Calculations on the (110) surface plane of antifluorite Li2Se (17.0 Å thick film) with DFT-r2SCAN yield a specific surface energy of 0.51 J/m2.

With TPSS, we obtain for the (110) surface plane of tetragonal SiS2 in I-42d, No. 122 (11.4 Å thick film) a theoretical minimum direct energy gap of 2.652 eV.

Calculations on trigonal Ge5 Si6 Sn1 in P31m, No. 157 with DFT-PBEsol (remark: doubtful: the gap is so narrow that the bands may be inverted) yield a hole effective mass (harmonic mean over directions) of 0.157 mₑ.

With DFT-PBEsol, we obtain for the (110) surface of Au in Fm-3m (17.3 Å film) a DOS near EF (about ±0.2 eV) of 0.283 states/eV per atom.

Calculations on a neutral sulfur interstitial (S_i) in trigonal S3 Se1 Sn2 in P3m1, No. 156 (relative to the pure elements, supercell of 36 atoms) with PET-MAD-S 1.6+D3(BJ) (machine-learned potential) yield a ΔEf of 1.22 eV.

Calculations on the (10-10) surface plane of rhombohedral Ni1 Pd1 in R-3m, No. 166 (5.4 Å thick film) with DFT-PBE yield a specific surface energy of 1.66 J/m2.

With PET-OMAD-S (machine-learned potential), we obtain for hexagonal C2 Nb4 P1 S1 in P-6m2, No. 187 (remark: without LO-TO splitting) a highest Γ-point phonon frequency of 613 cm⁻¹.

With DFT (LDA), we obtain for the (11-20) surface plane of trigonal Ca1 Ga1 Ge1 H1 in P3m1, No. 156 (4.2 Å thick film) an ionization potential of 4.15 eV.